reaction Al(CH3CH(CH2)CH3)(iPr-amd)* → Al(CH3CH(CH2)CH3)* + iPr-amd* on Al/Co-terminated CoAl(110), iPr-amd: N,N'-diisopropylacetamidinate | rev-vdW-DF2 (remark: this method puts whole depositions too far uphill) | energy change of the surface reaction, each species adsorbed on its own: 0.00 eV
reaction NH₂* + O* → NH* + OH* on Al-terminated θ-CuAl₂(001) | RPBE//rev-vdW-DF2 (remark: not checked against measurements) | energy change of the surface reaction, each species adsorbed on its own: 0.52 eV
PH₂* → PH* + H* on the Si-terminated (101̄1) surface of hexagonal MoSi₂ | optB88-vdW//rev-vdW-DF2 (remark: not checked against measurements; the surface itself rearranges) | energy change of the surface reaction, each species adsorbed on its own: 0.08 eV
H-transfer step from adsorbed CH₃CH(CH₃)O to the Ir(111) surface, CH₃CH(CH₃)O* → CH₃C(CH₃)O* + H* | r2SCAN+rVV10//rev-vdW-DF2 (remark: not checked against measurements) | energy change of the surface reaction, each species adsorbed on its own: -0.34 eV
reaction Al(CH3CH(CH2)CH3)(Cp)* → Al(Cp)* + CH3CH(CH2)CH3* on Al-terminated γ-TiAl(110) | RPBE//rev-vdW-DF2 (remark: this method puts whole depositions too far uphill) | energy change of the surface reaction, each species adsorbed on its own: -0.36 eV
H-capped silicon (100)-(2×1) surface, one H on each atom of the dimers, reaction Si-H* + MoO2Cl2 → Si-MoO2Cl* + HCl (with one of its O inserted into a bond of the surface), surface cell area 1.18 nm² | rev-vdW-DF2//r2SCAN+rVV10 (remark: not checked against measurements; a structure isn't fully relaxed; other bonds change too) | reaction energy to the fully separated products, referenced to the separated reactants: 0.90 eV | by-product desorption energy: 0.45 eV
Nb(110) with a terrace Cl density of 4.9 per nm², etch step *NbCl4 + *Cl → NbCl5(g) (the Nb is an adatom, and takes Cl from the terrace), 1.23 nm² supercell | RPBE//r2SCAN+rVV10 (remark: not checked against measurements; its electronic state is in doubt) | E_rxn to the adsorbed product (lowest-energy configuration found): 0.15 eV | desorption energy of the gas-phase product from its most stable adsorbed configuration found: 2.73 eV
bare W(110) surface, reaction BuPO3H2 → O2P(OH)Bu* + H* (by O-H scission; BuPO3H2 = butylphosphonic acid), surface cell area 1.13 nm² | r2SCAN+rVV10 (remark: not checked against measurements) | E(adsorbed products) − E(separated reactants), with the surface annealed: -3.89 eV
H-transfer step from adsorbed CH₃CH₂C(C)O to the Mo(321) surface, CH₃CH₂C(C)O* → CH₃CHC(C)O* + H* | RPBE//rev-vdW-DF2 (remark: not checked against measurements) | energy change of the surface reaction, each species adsorbed on its own: 0.04 eV
H-transfer step from adsorbed CH₃C(C)CHCCH₃ to the Ru(0001) surface, CH₃C(C)CHCCH₃* → CH₃C(C)CHCCH₂* + H* | optB88-vdW//rev-vdW-DF2 (remark: not checked against measurements) | energy change of the surface reaction, each species adsorbed on its own: -0.22 eV
5-fold site of α-AlF₃(011̄2), ligand transfer F* + SiCl2(CH3)2 → Cl* + SiFCl(CH3)2, which hands Cl to a top Al atom (originally bonded to 5 F), 1.92 nm² supercell | ωB97M-V//r2SCAN+rVV10 (remark: not checked against measurements; the ligand ends on another atom) | energy of the separated products relative to the separated reactants: -0.14 eV | E_des of the gaseous product: 1.07 eV
amorphous La2O3, reaction La-O + HF → La-F + H-O of one molecule with one La-O bond, at one 2.39 Å bond picked as typical, with the attacked La bonded to 6 O, and the leaving O to 4 La at angles of 91°, 99° and 159° to the bond | r2SCAN+rVV10 (remark: this method missed its lab check on reaction energies; a learned potential made the glass; other bonds change too; the search is unsure in glasses with a metal; the molecule falls apart with no barrier; the attacked bond doesn't fully break) | net reaction energy E_rxn (reference: molecule in vacuum and empty glass matrix, negative values favorable): -1.55 eV
amorphous HfO2 with 6.7 OH per nm², reaction [C2H3O2]* + HfCl4 → Cl* + [C2H3O2]HfCl3* at a full inhibitor layer of acetic acid (bound by AcOH + OH* → C2H3O2* + H2O; 6.7 per nm²), less one molecule per cell,, 1.19 nm² cell | rev-vdW-DF2//r2SCAN+rVV10 (remark: not checked against measurements; in the adsorbed product the ligand only bridges to the surface; one patch of a glass that a learned potential made) | reaction energy from the separated reactants to the adsorbed products: -1.16 eV
breakdown of CH₃CC already adsorbed on rhodium (111) into CH₃C* and adsorbed C | RPBE//rev-vdW-DF2 (remark: not checked against measurements) | energy change of the surface reaction, each species adsorbed on its own: -0.54 eV
fragmentation of surface-bound Al(CH₃CH(CH₃)O)Cl into AlCl and CH₃CH(CH₃)O adsorbates on the aluminum-terminated (110) facet of Al₃Ti | rev-vdW-DF2 (remark: this method puts whole depositions too far uphill) | energy change of the surface reaction, each species adsorbed on its own: 0.54 eV
silanol-terminated SiO₂(101) in the α-cristobalite structure, αOH = 4.9 OH/nm² (single silanols only), reaction O-H* + O-AlCl2* → (O)2AlCl* + HCl (later ligand exchange; following O-H* + AlCl3 → O-AlCl2* + HCl; the grafted Al is bonded to one O and one OH of the surface), 1.63 nm² supercell | RPBE//r2SCAN+rVV10 (remark: not checked against measurements) | reaction energy with products at infinite separation: 1.08 eV | ΔE_rxn (separated products, best site found): 1.04 eV | reaction energy, final state = products on the surface before desorption: 1.04 eV | product desorption energy: 0.03 eV
amorphous Si₂N₂O slab bearing NH₂ (1.7 nm⁻²), OH (3.4 nm⁻²) and NH (3.4 nm⁻²), reaction SiCl4 → SiCl3* + Cl*, surface cell area 1.18 nm² | optB88-vdW//r2SCAN+rVV10 (remark: not checked against measurements; its edge-sharing tetrahedra may be unusually reactive; one patch of a glass that a learned potential made; the slab has a lower form) | reaction energy from the separated reactants to the adsorbed products: -1.39 eV
OH-covered m-ZrO₂(1̄11) with 4.5 nm⁻² bridge-bonded OH, etch step *Zr + *OH + HCl(g) → *Zr-Cl + H2O(g) (HCl turning OH into H2O), 1.33 nm² supercell | rev-vdW-DF2//r2SCAN+rVV10 (remark: not checked against measurements) | energy of the separated products relative to the separated reactants: -0.47 eV | best-site net reaction energy including product desorption, relative to the separated reactants: -0.57 eV | energy of the adsorbed products relative to the separated reactants, before desorption: -1.59 eV | E_des of the gaseous product: 1.12 eV
amorphous TiO₂ film surface with an areal OH density of 4.1/nm², reaction O-H* + Hf(NMe2)4 → O-Hf(NMe2)3* + HNMe2 (Hf(NMe2)4 = tetrakis(dimethylamido)hafnium) at a full inhibitor layer of bis(dimethylamino)dimethylsilane (bound by SiMe2(NMe2)2 + H* → SiC4H12N* + C2H7N; 2.0 per nm²), surface cell area 1.46 nm² | optB88-vdW//r2SCAN+rVV10 (remark: not checked against measurements; one patch of a glass that a learned potential made) | reaction energy from the separated reactants to the adsorbed products: -1.86 eV | reaction energy to the fully separated products, referenced to the separated reactants: -1.23 eV
bond-breaking step that turns adsorbed Ti(NH₂)Cl₃ into adsorbed Ti(NH)Cl₃ plus hydrogen adatom on N/Ti-terminated TiN(100) | RPBE//rev-vdW-DF2 (remark: this method puts whole depositions too far uphill) | energy change of the surface reaction, each species adsorbed on its own: 0.81 eV
bare Cu(111), reaction HfCp(NMe2)3 → C11H22HfN3* + H* (by C-H scission; HfCp(NMe2)3 = (cyclopentadienyl)tris(dimethylamido)hafnium) at a full inhibitor layer of iodoethane (bound by EtI → C2H5* + I*; 2.7 per nm²), 1.48 nm² cell | optB88-vdW//r2SCAN+rVV10 (remark: not checked against measurements; a product has no bond to the surface, and might desorb; the inhibitors move aside, over an unknown barrier) | reaction energy from the separated reactants to the adsorbed products: -0.18 eV
amorphous hydrogenated silicon carbide (a-SiC:H) containing 42 at.% hydrogen (Si₄₀C₄₄H₆₀ model), reaction Si-CH3 + HCl → Si-Cl + CH4 of one molecule with one Si-CH3 bond, at one 1.87 Å bond picked for a low transition state, with the attacked Si bonded to 1 H and 3 C, and the leaving C to 3 H and 1 Si at angles of 107°, 112° and 114° to the bond | rev-vdW-DF2 on r2SCAN+rVV10 geometries (remark: the same calculation in r2SCAN+rVV10 missed its lab check on reaction energies; the glass is a bond-switching model) | final-state energy relative to the free reactant molecule and pristine glass (by-product in the gas phase, negative if exoergic): -1.17 eV
dissociation of adsorbed CH₂CH into adsorbed C₂H₂ and adsorbed H on the Si-terminated (021) surface of C49-TiSi₂ (indexed with a < c < b) | rev-vdW-DF2 (remark: not checked against measurements) | energy change of the surface reaction, each species adsorbed on its own: 0.15 eV
hydrogenated amorphous silicon carbonitride (a-SiCN:H, 39 at.% H, Si₃₆N₂₂C₂₈H₅₄ cell), reaction Si-C + CH3OH → Si-OCH3 + H-C of one molecule with one Si-C bond, one representative site, d(Si–C) = 1.87 Å, attacked Si bound to 1 N + 3 C, leaving C to 2 H + 2 Si, ∠Si–C–X = 105°, 113°, 117° | PBE0-D3(BJ) on r2SCAN+rVV10 geometries (remark: the same calculation in r2SCAN+rVV10 missed its lab check on reaction energies; the glass is a bond-switching model) | net reaction energy E_rxn (reference: molecule in vacuum and empty glass matrix, negative values favorable): 0.15 eV